First-principles data

rhombohedral Rb₄K₂CdP₂Te [R3̄m, #166] by HSE06, on r2SCAN's cells => dE_g/dP (HSE06) 146 meV per GPa, HSE06 band gap volume deformation potential -2.19 eV
monoclinic Cd₂VO₃(PO₄) [P2₁, #4] by HSE06, on r2SCAN's cells => dE_g/dP (HSE06) 15 meV per GPa, HSE06 band gap volume deformation potential -1.44 eV